Calculated properties

r2SCAN+U+rVV10 run on MoSe2Cl12 in Fdd2, #43 finished: EFG V_zz (Mo) = -13.3 ×10²¹ V/m², η_Q(Mo) = 0.05, magnitude of the Mo quadrupole coupling constant = 7.07 MHz, Mo NQR frequency ν_NQR (highest line) = 2.12 MHz, EFG V_zz (Se) = -15.0 ×10²¹ V/m², η_Q(Se) = 0.12
r2SCAN+rVV10 run on K2ZnGeTe4 in I-42m finished: EFG V_zz (K) = 1.88 ×10²¹ V/m², η_Q(K) = 0.15, magnitude of the K quadrupole coupling constant = 2.73 MHz, K NQR frequency ν_NQR (highest line) = 1.37 MHz, EFG V_zz (Zn) = -0.98 ×10²¹ V/m², η_Q(Zn) = 0.00
DFT (r2SCAN) run on Zr2C in P42/mnm, #136 finished: EFG V_zz (Zr) = 14.9 ×10²¹ V/m², η_Q(Zr) = 0.77, magnitude of the Zr quadrupole coupling constant = 63.2 MHz, Zr NQR frequency ν_NQR (highest line) = 17.4 MHz, EFG V_zz (C) = 0.54 ×10²¹ V/m², η_Q(C) = 0.54
r2SCAN+rVV10 run on C22H23ClN2O3 in P1, #1 finished: EFG V_zz (Cl) = 39.7 ×10²¹ V/m², η_Q(Cl) = 0.06, magnitude of the Cl quadrupole coupling constant = 78.5 MHz, Cl NQR frequency ν_NQR (highest line) = 39.3 MHz
r2SCAN+U+rVV10 run on TlCaTiCl6 in C2/c, #15 finished: EFG V_zz (Tl) = -2.47 ×10²¹ V/m², η_Q(Tl) = 0.65, EFG V_zz (Ca) = 0.98 ×10²¹ V/m², η_Q(Ca) = 0.26, magnitude of the Ca quadrupole coupling constant = 0.970 MHz, Ca NQR frequency ν_NQR (highest line) = 0.206 MHz
DFT (r2SCAN) run on SrBiTaO6 in P-31c, #163 finished: EFG V_zz (Sr) = -0.42 ×10²¹ V/m², η_Q(Sr) = 0.00, magnitude of the Sr quadrupole coupling constant = 3.11 MHz, Sr NQR frequency ν_NQR (highest line) = 0.519 MHz, EFG V_zz (Bi) = 7.65 ×10²¹ V/m², η_Q(Bi) = 0.00
DFT (r2SCAN) run on Sr2MgPt2Sn3 in Cm, #8 finished: EFG V_zz (Mg) = 2.33 ×10²¹ V/m², η_Q(Mg) = 0.24, magnitude of the Mg quadrupole coupling constant = 11.2 MHz, Mg NQR frequency ν_NQR (highest line) = 3.32 MHz
DFT (r2SCAN) run on YPt2In5 in Immm, #71 finished: EFG V_zz (Y) = 14.5 ×10²¹ V/m², η_Q(Y) = 0.15